Simulation summary

[DFT-r2SCAN] Ba2SrCaCu (P4/mmm): width of the photon-energy range with hyperbolic dispersion = 0.00 eV, mean ε2 over 800–2500 nm (interband only, no Drude term) = 28
[DFT-r2SCAN] AgPt5Y6 (Immm): width of the photon-energy range with hyperbolic dispersion = 0.00 eV, mean ε2 over 800–2500 nm (interband only, no Drude term) = 15
[r²SCAN+rVV10] Bi6PtNi2 (P-31m): width of the photon-energy range with hyperbolic dispersion = 0.00 eV, mean ε2 over 800–2500 nm (interband only, no Drude term) = 57
[DFT-r2SCAN] CaRh2Al (P4/mmm): width of the photon-energy range with hyperbolic dispersion = 0.00 eV, mean ε2 over 800–2500 nm (interband only, no Drude term) = 28
[DFT-r2SCAN] In7Au4Mg3 (C2/m): width of the photon-energy range with hyperbolic dispersion = 0.00 eV, mean ε2 over 800–2500 nm (interband only, no Drude term) = 70
[r²SCAN+rVV10] Ni2PdSe6 (C2/m): width of the photon-energy range with hyperbolic dispersion = 0.00 eV, mean ε2 over 800–2500 nm (interband only, no Drude term) = 39
[DFT-r2SCAN] CaNi5P3 (Cmcm): width of the photon-energy range with hyperbolic dispersion = 0.00 eV, mean ε2 over 800–2500 nm (interband only, no Drude term) = 34
[DFT-r2SCAN] ZnAg2Zr3 (P4/mmm): width of the photon-energy range with hyperbolic dispersion = 0.00 eV, mean ε2 over 800–2500 nm (interband only, no Drude term) = 42
[r²SCAN+rVV10] TaZrS4 (P2/m): width of the photon-energy range with hyperbolic dispersion = 0.82 eV, mean ε2 over 800–2500 nm (interband only, no Drude term) = 1.5
[r²SCAN+rVV10] BiLa2Te (R-3m): width of the photon-energy range with hyperbolic dispersion = 0.00 eV, mean ε2 over 800–2500 nm (interband only, no Drude term) = 0.84
[DFT-r2SCAN] AgRh3La2Ge4 (P-4m2): width of the photon-energy range with hyperbolic dispersion = 0.00 eV, mean ε2 over 800–2500 nm (interband only, no Drude term) = 42
[DFT-r2SCAN] In7Ag2Ca3 (R-3m): width of the photon-energy range with hyperbolic dispersion = 0.00 eV, mean ε2 over 800–2500 nm (interband only, no Drude term) = 43